Calculated properties

[r²SCAN] Cl3 Nb1 O1 (P4̄2₁m): heat of formation = -1.93 eV per atom [experimental value: Cl3 Nb1 O1 (P42/mnm): formation enthalpy -879.5 kJ/mol (298 K)]
[r2SCAN+U] double perovskite Ba₂MgWO₆: magnetic moment per atom = 0.00 Bohr magnetons per atom
[PBEsol] Co1 P1 Pd1 (P4/nmm): phonon-limited temperature coefficient of resistivity α (300 K) = 0.37 % per K
[r²SCAN] Dion–Jacobson layered perovskite CsBa₂Nb₃O₁₀: closest approach in energy of the next band to the lowest conduction band in the vicinity of the CBM = 0.52 eV, smallest energy separation to the next band among states near the valence band maximum = 0.00 eV
[PBEsol, with the gap widened to HSE06's] cubic perovskite CsMgH₃, carriers: holes: ε∞ (scissor-corrected to the HSE06 gap) = 3.9, static dielectric constant ε0 with a scissor correction to the HSE06 gap = 11.8
[r2SCAN+rVV10] PbLa2Se4 (I-42d): crystallographic density Dx = 7.04 g/cm³, ΔE vs. competing phases = 9 meV atom⁻¹, cohesion energy = 5.06 eV per atom
[phonons alone in PBEsol, at 300 K] P2 Ra1 Ru2 (I4/mmm): electronic mean free path ℓ at room temperature = 12.2 nm
[r²SCAN] Mo1 Sb1 Zr4 (P3̄m1): largest site-resolved magnetic moment = 0.72 μB, μ0M = 0.21 T, magnitude of the spin polarization at the Fermi level = 12 %
[r²SCAN] Cu2 Hg1 S3 (Imm2): crystallographic density Dx = 5.94 g/cm³, ΔE vs. competing phases = 44 meV atom⁻¹, density of states at the Fermi energy = 0.61 per eV per atom
[r2SCAN with spin-orbit coupling] Bi2 In1 P1 Se3 (P3m1): single-axis share of the spin texture at the conduction band minimum in r²SCAN = 50 %, r2SCAN spin splitting at the conduction band minimum = 294 meV, r2SCAN spin splitting at the valence band maximum = 141 meV, r²SCAN conduction-band-edge Rashba constant = 2.68 eV Å, valley splitting energy at the top of the valence band with the r2SCAN meta-GGA = 0.000 meV
[r²SCAN] ordered Zr₀.₅Ti₀.₅O₂ (Pc): volume = 10.8 A^3/atom
[r²SCAN] Mg6 Ni16 Si7 (Fm3̄m): crystallographic density Dx = 6.05 g/cm³, ΔE vs. competing phases = -59 meV atom⁻¹, cohesion energy = 4.58 eV per atom, density of states at the Fermi energy = 0.58 per eV per atom